A Bi atom occupying a Se lattice site (site 4 of 4) in Pt₄SSe₄Te₃ in P1 (1-in-8 replacement) was studied in r²SCAN+rVV10 (remark: doubtful: it includes the strain energy of another functional's geometry), where its substitution energy equals 0.27 eV.
Within r²SCAN, PdGaF6 in P-1 is found to have a lattice constant a of 4.926 Å, a lattice constant b of 4.938 Å, a lattice constant c of 5.307 Å, a density of 4.971 g/cm³, a mean distance to the nearest neighbour of 1.898 Å and a shortest distance between two atoms of 1.840 Å.
Within r²SCAN, a neutral Ta vacancy in TaPd in P4/mmm (Ta-rich limit, 32-atom supercell) is found to have a defect formation energy of 2.09 eV.
Hf₄TiMoSi₄ in P4/m was studied in PET-OMat-S (machine-learned potential), where its elastic Debye temperature equals 430.1 K.
A neutral Se vacancy in Li₂TlAlSe₄ in I4̄ (periodic cell with 32 atoms) was studied in HSE06, where its calculated widest gap near the Fermi level equals 1.937 eV and its calculated gap between filled and empty levels equals 1.937 eV.
Within HSE06, a Ti₂SnO₆(101̄1) slab in P3̄1m (film thickness 12.4 Å) is found to have an ionization potential of 8.41 eV.
The (111) surface of AuCu3-type UPb3 in Pm-3m (10.9 Å film) was studied in GGA-PBEsol (remark: not the ground state; doubtful), where its surface energy equals 0.59 J/m².
Sc₆InS₄ in P2₁/m was studied in GGA-PBEsol, where its density of states within about 0.4 eV of the Fermi level equals 0.560 states/eV per atom.